First-principles data

formula  symmetry  functional  heat of formation [eV per atom]
Co₃Ir₃Mo₂  P6̄m2, no. 187  r²SCAN  -0.15
CrNi5Cu2  I4/mmm  r²SCAN  0.04
FrHgPuSe₃  Cmcm, no. 63  r2SCAN+rVV10  -1.32
Fr5CuO2Se  P4/mmm  r2SCAN+rVV10  -1.14
Ca2CoNpO6  P21/c  r2SCAN+U  -2.86
NdRh₂Si₂  I4/mmm, no. 139  r²SCAN  -1.16
AlBa₂S₅Sc  Cmc2₁, no. 36  r2SCAN+rVV10  -2.13
C8H7ClO3  P21  r2SCAN+rVV10  -0.37
Fe₅Ni₆Zn  Immm, no. 71  r²SCAN  -0.10
SrNiRuSi2  I-4m2  r²SCAN  -0.65
Fe₂Ga₉Sr  P6/mmm, no. 191  r²SCAN  -0.21
Lu₃C₂H  Immm, no. 71  r²SCAN  -0.63
CMoTa  P3m1, no. 156  r²SCAN  -0.41
AlCe₂Ru₂  Cmce, no. 64  r²SCAN  -0.52
KZnAuSe2  Cmme  r2SCAN+rVV10  -0.78
Cu₂Pt₃Sr  P6/mmm, no. 191  r²SCAN  -0.59